Si(111)-2×2 with adatoms plus rest atoms, clean, reacted SiH2Cl2 (split into ClH2Si (on Si) and Cl (on Si)), coverage 0.65 × 10¹⁴ cm⁻² by r2SCAN on r2SCAN+rVV10 geometries (remark: the real surface's full reconstruction is left out; other products may be lower) => adsorbate-induced vacuum level shift relative to the adsorbate-free surface 0.18 eV
wurtzite OZn [P63mc, no. 186], Ag(Zn)–Mg(Zn), charge +1, spin 1, about C1 symmetry, nucleus: Zn with 4 O at 1.95 to 2.02 Å, 3.41 Å from the atom with the most spin by HSE06 (remark: the isotropic part lacks core polarization) => ⁶⁷Zn Fermi contact parameter a -5.80 MHz, axial component (A∥ − A_iso)/2 of the ⁶⁷Zn hyperfine tensor -0.62 MHz
α-cristobalite SiO2(101) surface with 4.9 single silanols/nm², etch step (*O)SnF3 + H2O(g) → *OH + SnF3(OH)(g) (H2O breaking the last Sn-O back bond; once the site has reacted with 2 HF; Sn in place of the reacting Si atom; the site also has a dative bond to *OH), 1.63 nm² slab model by transition-state theory on r2SCAN+rVV10 (remark: this method missed its lab check on barriers; a higher saddle may lie on the way; other bonds change too; the products lie above the transition state; the saddle may be that of another motion) => log₁₀[r(1 Torr, 250 °C)/s⁻¹] for reaction from the gas phase (r per free site) 2.6, log₁₀[r(1 Torr, 600 °C)/s⁻¹] for reaction from the gas phase (r per free site) 2.6, base-10 logarithm of the first-order rate constant in s⁻¹ for reaction of the adsorbed reactant at 25 °C -2.1, base-10 logarithm of the first-order rate constant in s⁻¹ for reaction of the adsorbed reactant at 250 °C 4.9, base-10 logarithm of the first-order rate constant in s⁻¹ for reaction of the adsorbed reactant at 600 °C 8.7
Co2Si [Pnma, no. 62], Co lattice sites left vacant at random, defect concentration 6.2 per 100 sites overall, 9% on the Co sublattice, FM starting configuration, frozen lattice, orientationally averaged, 1/ρ = 1/ρ_↑ + 1/ρ_↓ by PBEsol + Kubo-Greenwood (remark: may be somewhat high, as the method gives the perfect crystal a resistivity too; spin mixing could raise it; unreliable and perhaps mostly an artifact, as the method gives even the perfect crystal a sizable resistivity; the host has few or slow carriers, so it may be off severalfold; any ferromagnetism of this host is weak, and may not be real) => residual resistivity ρ_0 142 μΩ·cm, specific residual resistivity of the defects ρ_0/c 23 μΩ cm per % of sites
an O vacancy near the interface of SiO2 on Si(001) (model 3), 0.9 Å into the Si from interface 1, total charge 0, reaction: Si-Si + H2 → Si-H + H-Si by HISS + transition-state theory with a kT/h prefactor (remark: one path at one site in one model; not checked against measurements) => decadic logarithm of the forward rate constant in 1/s, corrected for zero-point energy, at 125 °C -6.8, decadic logarithm of the forward rate constant in 1/s, corrected for zero-point energy, at 400 °C 1.5, log10 of the ZPE-corrected reverse rate constant in s⁻¹ at 125 °C -15.4, log10 of the ZPE-corrected reverse rate constant in s⁻¹ at 400 °C -3.6
a-WO3, reaction W-O + NH3 → W-NH2 + H-O of one molecule with one W-O bond, typical W–O bond (1.69 Å) whose attacked W has 6 O neighbours and whose leaving O has 1 W neighbours by transition-state theory on r2SCAN+rVV10 (remark: not checked against measurements; a learned potential made the glass; other bonds change too; its cells are open ones, with large voids; includes the molecule's move from another atom, where it may react more easily; the attacked bond doesn't fully break; no tunnelling or back reaction) => decadic logarithm of the kinetic prefactor in s⁻¹ with the zero-point vibrational term at 25 °C 15.1, decadic logarithm of the kinetic prefactor in s⁻¹ with the zero-point vibrational term at 400 °C 13.8, decadic logarithm of the kinetic prefactor in s⁻¹ with the zero-point vibrational term at 900 °C 13.5
a-InZnO (In:Zn = 1:2), O atom (bonded to 2 In and 2 Zn at 1.95 to 2.51 Å), no defects, quench #6 by LAK on r2SCAN geometries (remark: such values missed their lab check; a learned potential made the glass; the sign means little, as η is near 1) => ¹⁷O NMR quadrupolar coupling parameter C_Q 2.67 MHz
AlP (F-43m) at 6.25% Se occupancy of the P site (1.5×10²¹ Se atoms per cm³), periodically doped with neutral impurities, r2SCAN cell parameters from before doping, excluding SOC by HSE06 on r2SCAN geometries (remark: not checked against measurements) => electron–dopant scattering potential (rms matrix element × cell volume) for states 1.15 Å⁻¹ apart and 0.00 eV from the band edge 75 eV Å³